Calculated properties

Calculations on the band of the antisymmetric N-H stretch of NH2 bonded to Si (4 modes per cell) at the reacting site after the step N-H* + HfCl4 → N-HfCl3* + HCl on α-cristobalite SiO2(101) with 4.9 NH2 per nm² (1.6 nm² cell) with HSE06-D3(BJ) (remark: such values missed their lab check in r2SCAN+rVV10; one of several forms of this termination; the product may have lower forms) yield an intensity-weighted average harmonic wavenumber of 3623 cm^-1.
Calculations on C on O's site next to N on O's site in monoclinic HfO2 (space group P21/c) (charge +1, at a 3-fold site of O, C1 symmetry, local vibrational mode: the only one, mainly a stretch of N-C) with r²SCAN (remark: its lab check passed, but had no case like this) yield a vibrational frequency in the harmonic approximation of 1465 cm^-1, a harmonic LVM frequency (defect nitrogen as ¹⁵N instead of ¹⁴N) of 1444 cm^-1 and a vibrational frequency in the harmonic approximation with the defect's C labelled as ¹³C rather than ¹²C of 1432 cm^-1.
With rev-vdW-DF2, we obtain for the band of the bend of SiH bonded to C and two Si (mixed with the C-Si stretch of SiH3 bonded to C; skeletal bend at C bonded to four Si; the higher in wavenumber of 2 such; one mode per cell) at the reacting site after the step SiH4(g) → SiH3* + H* (at the two atoms of one dimer (bare Si and bare C)) on bare Si(001)-2×1 (in-plane cell area of 2.4 nm²) (remark: the product may have lower forms) a vibrational frequency in the harmonic approximation of 780 cm^-1.
With r²SCAN+rVV10, we obtain for the band of the N-C stretch of CH3 bonded to N (mixed with the C-C stretch of CH3 bonded to C; the 2nd highest in wavenumber of 3 such; one mode per cell) at the reacting site after the step N-H* + Hf(NEtMe)4 → N-Hf(NEtMe)3* + HNEtMe on AlN(10-10) with 1 ML NH2 atop surface Al and 1 ML H atop surface N (one per site) (in-plane cell area of 0.9 nm²) (remark: noisy force constants; the product may have lower forms) a vibrational frequency in the harmonic approximation of 1046 cm^-1.
With r²SCAN+rVV10, we obtain for a gain peak (mostly the O-H stretch of hydrogen-bonded OH bonded to two Al and Hf; the lower in wavenumber of 2 such) in the infrared difference spectrum (after less before, reacting groups only, field normal to the surface, 20 cm-1 line width) of the step O-H* + HfCl4 → O-HfCl3* + HCl on hydroxylated α-Al2O3(0001) surface with 15.3 bridging OH groups per nm² (in-plane cell area of 1.4 nm²) (remark: such values missed their lab check in r2SCAN+rVV10; the product may have lower forms) a vibrational frequency in the harmonic approximation of 3372 cm^-1.
Calculations on the band of the bend of NH bonded to two Si (the highest in wavenumber of 3 such; one mode per cell) at the reacting site after the step Mo(CO)6 → Mo(CO)5* + CO on β-Si3N4(0001) surface terminated with 6.0 NH2 and 6.0 NH per nm² (in-plane cell area of 1.5 nm²) with GGA-PBEsol (remark: such values missed their lab check in r2SCAN+rVV10; the product may have lower forms) yield a vibrational frequency in the harmonic approximation of 1139 cm^-1.
With r²SCAN, we obtain for the V_Ga–B_Ga pair in gallium nitride GaN (charge -3, C1 symmetry, local vibrational mode: the 4th highest of 6 found about its light atoms, mostly of atoms other than the defect's B, in a phonon gap) (remark: its lab check passed, but had no case like this; the defect has a further local mode, which wasn't calculated; further local modes may be missing) a vibrational frequency in the harmonic approximation of 478 cm^-1 and a harmonic LVM frequency for ¹⁰B instead of ¹¹B at the defect B site of 478 cm^-1.
With rev-vdW-DF2, we obtain for the band of the bend of OH bonded to Ga and In (the 2nd highest in wavenumber of 3 such; one mode per cell) on a-InGaZnO4 with 6.9 surface OH sites per nm² (in-plane cell area of 1.2 nm²) (remark: such values missed their lab check in r2SCAN+rVV10; one small patch, and a learned potential made the glass) a vibrational frequency in the harmonic approximation of 919 cm^-1.
Calculations on a N_O center in bixbyite In2O3 (charge -1, C1 symmetry, local vibrational mode: the only one, mainly a stretch of In-N) with HSE06 at r²SCAN's lattice (remark: its lab check passed, but had no case like this) yield a vibrational frequency in the harmonic approximation of 701 cm^-1.
Calculations on the band of the Ge-H stretch of GeH bonded to three Ge (one mode per cell) at the reacting site before the step Ge-H* + SiMe3(NMe2) → Ge-SiMe3* + HNMe2 on Ge(100)-(2×1), with one H on each dimer atom (1.3 nm² cell) with rev-vdW-DF2 yield a vibrational frequency in the harmonic approximation of 1965 cm^-1.